Ti(N(CH3)2)3Cp adsorbed on N/Ti-terminated TiN(100) was studied in rev-vdW-DF2, where its smallest bond length between N of the adsorbate and Ti of the surface equals 2.35 Å and its maximum Ti-N bond length within the adsorbate equals 2.26 Å.

Within r²SCAN+rVV10, pyridine adsorbed on bare anatase TiO2(001) (intact molecule, surface coverage 0.78 nm^-2) (remark: the real surface's reconstruction is left out; the surface is metastable, as it has a lower form; a bond of the surface opens) is found to have a shortest N_ads–Ti_surf bond distance of 2.15 Å.